DFT results

aqueous cleavage of the Sn-O bond of Sn(CH3)(OH)2-OSn(OH)2CH3 (a cluster model of a tin-oxo resist) by water, model with 3 extra explicit waters, bond hydrolysis in pure water
functional: ωB97M-V/SMD//B3LYP-D4
remark: this method missed its lab check; the metal has fewer neighbors than in many solids, so may react far more easily than its film; the metal may hold too few waters; ωB97M-V's barriers on metals are below measured ones; forms with a further bridge, which can be much lower, were left out
gas-phase electronic part of the Gibbs energy barrier at 25 °C: 33.4 kJ/mol
continuum solvation part of the Gibbs energy barrier at 25 °C: -12.7 kJ/mol
zero-point part of the Gibbs energy barrier at 25 °C: -2.9 kJ/mol
thermal enthalpy part of the Gibbs energy barrier at 25 °C: -2.3 kJ/mol
entropic (-TΔS) part of the Gibbs energy barrier at 25 °C: 4.2 kJ/mol

aqueous cleavage of the Zn-O bond of Zn(OH)(H2O)2-OZn(OH)(H2O)2 (a cluster model of an oxide of In, Ga, Zn or Sn, such as IGZO or ITO) by two HF, reactants plus 3 explicit H2O, preformed etchant complex conc. 1 M, incoming group attaches to the metal first
functional: ωB97M-V/SMD//B3LYP-D4
remark: this method missed its lab check; the metal has fewer neighbors than in many solids, so may react far more easily than its film; the metal may hold too few waters; ωB97M-V's barriers on metals are below measured ones; forms with a further bridge, which can be much lower, were left out
gas-phase electronic part of the Gibbs energy barrier at 25 °C: -22.4 kJ/mol
continuum solvation part of the Gibbs energy barrier at 25 °C: 68.6 kJ/mol
zero-point part of the Gibbs energy barrier at 25 °C: -11.2 kJ/mol
entropic (-TΔS) part of the Gibbs energy barrier at 25 °C: 7.3 kJ/mol

Ge-Si bond-breaking step in wet etching of SiGe (modeled by the GeH2(SiH3)-SiH3 cluster) by liquid water, 6 additional explicit water molecules, pure water, direct pathway without an adduct
functional: ωB97M-V/SMD//B3LYP-D4
remark: this method missed its lab check; rough, as its top isn't a saddle; ωB97M-V's barriers for Ge and SiGe are far above those from measured etch rates
gas-phase electronic part of the Gibbs energy barrier at 25 °C: 221.2 kJ/mol
continuum solvation part of the Gibbs energy barrier at 25 °C: -76.4 kJ/mol
zero-point part of the Gibbs energy barrier at 25 °C: -2.0 kJ/mol
thermal enthalpy part of the Gibbs energy barrier at 25 °C: -1.5 kJ/mol
entropic (-TΔS) part of the Gibbs energy barrier at 25 °C: 49.8 kJ/mol

the aqueous cleavage of the Nb-N bond of NbO(OH)2-NHNbO(OH)2 (a cluster model of the oxidised surface of a nitride of Nb) by H2O2 (keeping its O-O bond), 3 further explicit waters, etchant at 1 mol/L, a path on which the metal first binds the new group
functional: ωB97M-V/SMD//B3LYP-D4
remark: this method missed its lab check; the metal has fewer neighbors than in many solids, so may react far more easily than its film; the metal may hold too few waters; ωB97M-V's barriers on metals are below measured ones; forms with a further bridge, which can be much lower, were left out
gas-phase electronic part of the Gibbs energy barrier at 25 °C: 31.2 kJ/mol
continuum solvation part of the Gibbs energy barrier at 25 °C: -6.3 kJ/mol
zero-point part of the Gibbs energy barrier at 25 °C: -15.6 kJ/mol
thermal enthalpy part of the Gibbs energy barrier at 25 °C: 1.3 kJ/mol
entropic (-TΔS) part of the Gibbs energy barrier at 25 °C: -3.1 kJ/mol

W–O bond cleavage in WO2(OH)-OWO2OH (a cluster model of WO3) by HF in aqueous solution, pathway with the entering group first bound to the metal, at 1 M etchant with 2 more explicit waters
functional: ωB97M-V/SMD//B3LYP-D4
remark: this method missed its lab check; a lower path may exist; rough, as its top isn't a saddle; the metal has fewer neighbors than in many solids, so may react far more easily than its film; the metal may hold too few waters; ωB97M-V's barriers on metals are below measured ones; forms with a further bridge, which can be much lower, were left out
gas-phase electronic part of the Gibbs energy barrier at 25 °C: 14.1 kJ/mol
continuum solvation part of the Gibbs energy barrier at 25 °C: 30.7 kJ/mol
zero-point part of the Gibbs energy barrier at 25 °C: -2.8 kJ/mol
thermal enthalpy part of the Gibbs energy barrier at 25 °C: -2.8 kJ/mol
entropic (-TΔS) part of the Gibbs energy barrier at 25 °C: 6.9 kJ/mol

aqueous cleavage of the Si-O bond of SiF-O at a bridgehead of the cage Si(OSiH2O)3SiH (a cluster model of SiO2) by HF with H3O⁺, extra explicit H2O: 3, etchant: 1 mol/L, preassociated, mechanism: associative
functional: ωB97M-V/SMD//B3LYP-D4
remark: this method missed its lab check
gas-phase electronic part of the Gibbs energy barrier at 25 °C: 25.9 kJ/mol
continuum solvation part of the Gibbs energy barrier at 25 °C: -37.9 kJ/mol
zero-point part of the Gibbs energy barrier at 25 °C: 18.0 kJ/mol
thermal enthalpy part of the Gibbs energy barrier at 25 °C: -1.8 kJ/mol
entropic (-TΔS) part of the Gibbs energy barrier at 25 °C: 61.9 kJ/mol

aqueous oxidation of the Si-Si bond of SiH(OSiH3)2-SiH3 (a cluster model of silicon's native oxide) by ClO⁻, stepwise oxidative pathway, 1 M etchant, 3 added explicit waters
functional: ωB97M-V/SMD//B3LYP-D4
remark: this method missed its lab check; only the oxidant's O transfer was searched, and its Cl transfer may be much faster
gas-phase electronic part of the Gibbs energy barrier at 25 °C: -92.9 kJ/mol
continuum solvation part of the Gibbs energy barrier at 25 °C: 53.2 kJ/mol
zero-point part of the Gibbs energy barrier at 25 °C: 12.1 kJ/mol
thermal enthalpy part of the Gibbs energy barrier at 25 °C: -3.9 kJ/mol
entropic (-TΔS) part of the Gibbs energy barrier at 25 °C: 66.7 kJ/mol

aqueous oxidation of the Ge-Ge bond of Ge(OGeH3)3-GeH3 (a cluster model of germanium under its native oxide) by HO2⁻, stepwise oxidative pathway, 1 M etchant, 3 added explicit waters
functional: ωB97M-V/SMD//B3LYP-D4
remark: this method missed its lab check; probably too high, as this functional overestimates saddles with a long O-O bond; ωB97M-V's barriers for Ge and SiGe are far above those from measured etch rates
gas-phase electronic part of the Gibbs energy barrier at 25 °C: -79.8 kJ/mol
continuum solvation part of the Gibbs energy barrier at 25 °C: 84.6 kJ/mol
zero-point part of the Gibbs energy barrier at 25 °C: 9.9 kJ/mol
thermal enthalpy part of the Gibbs energy barrier at 25 °C: -2.6 kJ/mol
entropic (-TΔS) part of the Gibbs energy barrier at 25 °C: 64.3 kJ/mol

hydrolytic Si–N scission by the acid H3O⁺(aq) in a SiF3-NHSiF3 cluster representing silicon nitride, 3 additional explicit H₂O, etchant at 1 mol L⁻¹, associative reaction path
functional: ωB97M-V/SMD//B3LYP-D4
remark: this method missed its lab check; probably too high, as the hydronium must stay beside the bond; ωB97M-V's Si-N barriers are far below those from measured etch rates
gas-phase electronic part of the Gibbs energy barrier at 25 °C: 68.8 kJ/mol
continuum solvation part of the Gibbs energy barrier at 25 °C: -87.0 kJ/mol
zero-point part of the Gibbs energy barrier at 25 °C: 7.1 kJ/mol
thermal enthalpy part of the Gibbs energy barrier at 25 °C: -7.0 kJ/mol
entropic (-TΔS) part of the Gibbs energy barrier at 25 °C: 67.7 kJ/mol

Si–O bond-breaking reaction of the HF2⁻ anion with the silylated oxide or low-κ film model cluster Si(CH2Cl)(CH3)2-OSiH3 in water, 3 additional explicit H₂O, etchant at 1 mol L⁻¹, associative reaction path
functional: ωB97M-V/SMD//B3LYP-D4
remark: this method missed its lab check
gas-phase electronic part of the Gibbs energy barrier at 25 °C: -27.4 kJ/mol
continuum solvation part of the Gibbs energy barrier at 25 °C: 44.6 kJ/mol
zero-point part of the Gibbs energy barrier at 25 °C: 4.9 kJ/mol
thermal enthalpy part of the Gibbs energy barrier at 25 °C: 0.7 kJ/mol
entropic (-TΔS) part of the Gibbs energy barrier at 25 °C: 52.5 kJ/mol

the aqueous cleavage of the Sn-O bond of Sn(OH)3-OSn(OH)3 (a cluster model of SnO2) by water, 3 further explicit waters, in pure water, hydrolysis
functional: ωB97M-V/SMD//B3LYP-D4
remark: this method missed its lab check; the metal has fewer neighbors than in many solids, so may react far more easily than its film; the metal may hold too few waters; ωB97M-V's barriers on metals are below measured ones; forms with a further bridge, which can be much lower, were left out
gas-phase electronic part of the Gibbs energy barrier at 25 °C: 28.9 kJ/mol
continuum solvation part of the Gibbs energy barrier at 25 °C: 13.9 kJ/mol
zero-point part of the Gibbs energy barrier at 25 °C: 1.4 kJ/mol
entropic (-TΔS) part of the Gibbs energy barrier at 25 °C: 5.8 kJ/mol

aqueous-phase Si–H bond breaking induced by F⁻ in the SiH(SiH3)(OH)–H cluster representing Si, 3 additional explicit H₂O, etchant at 1 mol L⁻¹, associative reaction path
functional: ωB97M-V/SMD//B3LYP-D4
remark: this method missed its lab check
gas-phase electronic part of the Gibbs energy barrier at 25 °C: -54.0 kJ/mol
continuum solvation part of the Gibbs energy barrier at 25 °C: 78.5 kJ/mol
zero-point part of the Gibbs energy barrier at 25 °C: 1.2 kJ/mol
thermal enthalpy part of the Gibbs energy barrier at 25 °C: -5.7 kJ/mol
entropic (-TΔS) part of the Gibbs energy barrier at 25 °C: 64.9 kJ/mol